First-principles data

substitutional P on the Ge/Si site at the C49-TiSi2(010)/Si0.5Ge0.5(001) interface, 1.62×10¹⁴ cm⁻²; r2SCAN meta-GGA (remark: an idealized interface; this method failed its lab check); energy relative to the main interface site (in place of Si, in the interior of C49-TiSi2) 1.08 eV
Ge in place of Ga at the interface of Pt(001) on GaN(0001), 1.42×10¹⁴ per cm²; r2SCAN meta-GGA (remark: a lone dopant may differ; an idealized interface; this method failed its lab check on Si and Ge); energy relative to the main interface site (in place of Ga, in the interior of GaN) 1.71 eV; energy relative to the main interface site (in place of Ga, in the fifth atomic layer of GaN) 0.86 eV; energy relative to the main interface site (in place of Ga, in the third atomic layer of GaN) 0.41 eV; energy relative to the main interface site (in place of Ga, in the first atomic layer of GaN) 0.00 eV